First-principles data

## N_O near the a-HfO2/a-InGa3Zn2O8 interface, 2.3 Å into the amorphous InGa3Zn2O8 from interface 1, at a site bonded to 2 Ga + 1 In
HSE06 results
remark: one site in one model; a metastable level; the glass itself may hold the carrier; includes a wider rearrangement of the stack; not converged with the cell's size; its depth differs with its charge; this method missed its lab check
vertical level above valence band of amorphous InGa3Zn2O8 (charge +3 to +4): 0.76 eV
relaxation energy after the vertical transition (charge +3 to +4): 1.61 eV
mass-weighted displacement ΔQ between the charge states (+4/+3): 5.7 amu^½ Å